Simulation summary

r2SCAN+U shifted to the HSE06 gap run on monoclinic manganese dihydrogen diphosphate (#15) finished: long-wavelength refractive index = 1.60, ε_inf = 2.57, n(589 nm) = 1.62, double refraction at long wavelengths = 0.071, double refraction for 589 nm light = 0.073, Abbe number = 76
r2SCAN+rVV10 shifted to the HSE06 gap run on CsNaPaS3 (P21/m) finished: long-wavelength refractive index = 2.02, ε_inf = 4.07, n(589 nm) = 2.22, double refraction at long wavelengths = 0.131, double refraction for 589 nm light = 0.311, direct absorption onset at α = 1 μm⁻¹ = 2.19 eV
r2SCAN+U shifted to the HSE06 gap run on KMnF4 (P21/c) finished: long-wavelength refractive index = 1.53, ε_inf = 2.36, n(589 nm) = 1.56, double refraction at long wavelengths = 0.039, double refraction for 589 nm light = 0.033, Abbe number = 26
r2SCAN+rVV10 shifted to the HSE06 gap run on rhombohedral Ag₃SbTe₃ (#148) finished: long-wavelength refractive index = 4.78, ε_inf = 22.8, n(589 nm) = 4.82, double refraction at long wavelengths = 0.287, double refraction for 589 nm light = 0.942, direct absorption onset at α = 1 μm⁻¹ = 1.15 eV